[DFT-LDA] pyrochlore indium pyrosilicate, tungsten replacing indium, substituted fraction x = 1/8 (remark: doubtful: it includes the strain energy of another functional's geometry): energy of substitution = 2.28 eV
[HSE06 hybrid DFT] platinum ditelluride (No. 164), sodium replacing platinum, substituted fraction x = 1/9: energy of substitution = 1.71 eV
[r2SCAN meta-GGA] w-boron nitride, indium replacing boron, substituted fraction x = 1/36: energy of substitution = 9.78 eV
[r²SCAN+D3(BJ)-ATM] LiScI4 (No. 12), selenium replacing iodine (next to 1 Li and 2 Sc), substituted fraction x = 1/24: energy of substitution = 1.74 eV
[r2SCAN meta-GGA] Y2Pt (No. 62), zinc replacing platinum, substituted fraction x = 1/8: energy of substitution = 2.36 eV
[r2SCAN meta-GGA] Zr2Rh2Ag (No. 127), hafnium replacing zirconium, substituted fraction x = 1/12: energy of substitution = -0.04 eV
[WC] LaZnSbS (No. 166), tellurium replacing antimony, substituted fraction x = 1/8 (remark: doubtful: it includes the strain energy of another functional's geometry): energy of substitution = -0.38 eV
[HSE06 hybrid DFT] B2 TiRu (Pm-3m), Y substituting for Ti, 1 in 16 (remark: doubtful: it includes the strain energy of another functional's geometry): energy of substitution = 2.03 eV
[DFT-LDA] AlB2-type molybdenum diboride, aluminum replacing molybdenum, substituted fraction x = 1/8 (remark: doubtful: it includes the strain energy of another functional's geometry): energy of substitution = 0.76 eV
[MACE-MPA-0 (machine-learned potential)] PdSi3P4 (I-42m), As substituting for Si (site 1 of 2), 1 in 12: energy of substitution = 1.15 eV
[HSE06 hybrid DFT] NaAu3TiTe4 (P-43m), Se substituting for Te, 1 in 16: energy of substitution = -0.34 eV
[r2SCAN meta-GGA] hcp cobalt metal, sodium on a lattice site, substituted fraction x = 1/36: energy of substitution = 3.36 eV
[HSE06 hybrid DFT] CoGa2 (P21/m), Cd substituting for Ga (11-fold site), 1 in 24: energy of substitution = 1.00 eV
[DFT-LDA] RbTlS (No. 156), iodine replacing sulfur, substituted fraction x = 1/9 (remark: doubtful: it includes the strain energy of another functional's geometry): energy of substitution = 0.36 eV
[optB88-vdW] Hg4Zn2Se3Te3 (No. 156), gallium replacing zinc (next to 4 Se), substituted fraction x = 1/6 (remark: doubtful: it includes the strain energy of another functional's geometry): energy of substitution = 0.49 eV
[optB86b-vdW] ScSbSe2Te (No. 1), bromine replacing tellurium (next to 2 Sb and 1 Sc), substituted fraction x = 1/6 (remark: doubtful: it includes the strain energy of another functional's geometry): energy of substitution = -0.20 eV
[DFT-LDA] Sn3Si5Ge8 (No. 156), indium replacing silicon (site 1 of 5), substituted fraction x = 1/15 (remark: doubtful: it includes the strain energy of another functional's geometry): energy of substitution = 0.28 eV
[OFR2] Ta2NbVO10 (No. 38), titanium replacing tantalum (site 1 of 2), substituted fraction x = 1/4 (remark: doubtful: it includes the strain energy of another functional's geometry): energy of substitution = 1.65 eV
[r²SCAN+D3(BJ)] Al4Zr2C5 (R-3m), Cl substituting for C (next to 3 Al and 3 Zr), 1 in 20: energy of substitution = -0.20 eV
[SevenNet-l3i5 (machine-learned potential)] TaNb4Cu4Si4 (No. 87), silver replacing copper, substituted fraction x = 1/8: energy of substitution = 0.77 eV
[r2SCAN meta-GGA] cubic Laves phase TaCr2, magnesium replacing tantalum, substituted fraction x = 1/8: energy of substitution = 1.40 eV
[DFT (PBEsol)] rubidium cobalt trichloride (No. 194), copper replacing cobalt, substituted fraction x = 1/6: energy of substitution = 0.23 eV
[HSE06 hybrid DFT] HfGa7 (No. 225), silicon replacing gallium (next to 12 Ga), substituted fraction x = 1/28 (remark: doubtful: it includes the strain energy of another functional's geometry): energy of substitution = 0.82 eV
[HSE06 hybrid DFT] antifluorite dimagnesium germanide (No. 225), hafnium replacing magnesium, substituted fraction x = 1/16 (remark: doubtful: it includes the strain energy of another functional's geometry): energy of substitution = 1.10 eV
[PET-MAD-S 1.6 (machine-learned potential)] NbRh2Al3 (P4/mmm), Zn substituting for Al (8-fold site), 1 in 12: energy of substitution = 1.05 eV
[DFT (PBEsol)] quartz-type germanium(IV) oxide, molybdenum replacing germanium, substituted fraction x = 1/9: energy of substitution = 1.42 eV
[PET-OMat-S (machine-learned potential)] MnGaGe (No. 129), aluminum replacing germanium, substituted fraction x = 1/8: energy of substitution = -0.17 eV
[r²SCAN+D3(BJ)-ATM] InAlN2 (R3m), C substituting for N (next to 1 Al and 3 In), 1 in 16: energy of substitution = 3.70 eV
[r²SCAN+SOC] HfNi4Al3 (No. 166), zinc replacing aluminum (8-fold site), substituted fraction x = 1/12 (remark: doubtful: it includes the strain energy of another functional's geometry): energy of substitution = 0.88 eV
[PET-OMAD-S (machine-learned potential)] MgSc2CSb (No. 10), chlorine replacing carbon, substituted fraction x = 1/6: energy of substitution = 0.58 eV
[HSE06 hybrid DFT] Sr2Zn2Sb2O (No. 194), aluminum replacing zinc, substituted fraction x = 1/12 (remark: doubtful: it includes the strain energy of another functional's geometry): energy of substitution = 0.24 eV
[r2SCAN meta-GGA] Ag2CdZn3Ga2S8 (No. 1), germanium replacing gallium (site 2 of 2), substituted fraction x = 1/4: energy of substitution = 2.30 eV